First-principles data

According to PBEsol, zinc-site cadmium (Cd_Zn) in rhombohedral Ba₂PtCuZn₆ in No. 166 (sublattice concentration 1/18) has an energy of substitution of 0.1 eV.